First-principles data

Formula & Symmetry & Case & Theory & Remark & Result \\
\hline
ordered Mg$_{0.5}$Zn$_{0.5}$Se & P3m1, trigonal & at 4.5 GPa & DFT (r2SCAN) & - & a 4.004 Å; c 6.580 Å; density ρ 4.500 g/cm³; mean nearest-neighbour (NN) spacing 2.432 Å; distance from selenium to the closest atom in its first coordination shell 2.407 Å; maximum distance from Se to its first-shell neighbors 2.517 Å \\
SnZnTe$_{2}$ & P3m1, trigonal & - & r²SCAN+rVV10 & - & volume per atom 33.2 A^3/atom \\
Ta$_{2}$AlW$_{6}$Ti$_{3}$ & Imm2, orthorhombic & - & HSEsol & - & calculated E$_{g}$ 0.00 eV \\
Cs$_{2}$Te$_{5}$ & C2/m, monoclinic & lattice fixed to that of Rb$_{2}$Te$_{5}$ & DFT-PBEsol & without LO-TO splitting & highest phonon wavenumber at q = 0 (without LO–TO splitting) 144 cm-1 \\
ordered Si$_{0.5}$Ge$_{0.5}$ & P-6m2, hexagonal & +0.5% equibiaxial strain in (0001) & MACE-MPA-0 (machine-learned potential) & - & volume per atom 22.0 A^3/atom \\
Gd2MnNi2 & Immm & - & hybrid DFT (HSE06) & doubtful: it relaxed to a cell whose proportions differ from the given one's by over 8% & volume per atom 19.9 A^3/atom \\
MoCo$_{2}$Al$_{3}$ & P4/mmm, tetragonal & - & DFT (LDA) & - & lowest optical phonon frequency at Γ (imaginary shown as negative) 134.4 cm-1 \\
BaSnN$_{2}$ & P4/nmm, tetragonal & - & hybrid DFT (HSE06) & - & ΔH$_{f}$ -0.18 eV per atom \\
ScInPbCl$_{6}$ & P312, trigonal & - & DFT-PBEsol & - & stiffness matrix element C33 14.12 GPa; stiffness matrix element C44 6.71 GPa; Hill-averaged Poisson ratio 0.364; polycrystalline longitudinal sound velocity 2.613 km s⁻¹; transverse wave speed c$_{T}$ in a polycrystalline solid 1.207 km s⁻¹; θ$_{D}$^el 129.2 K \\
YLuV2Se8 & I-4 & - & DFT (LDA) & doubtful: the gap is so narrow that the bands may be crossed or inverted & calculated E$_{g}$ 0.02 eV \\
Eu$_{2}$O$_{2}$S & P-3m1, trigonal & - & DFT-PBEsol & - & magnetization M 2.40 μ_B/atom \\
KIBr & C2/m, monoclinic & - & DFT-PBEsol & - & static ε$_{r}$ 5.9 \\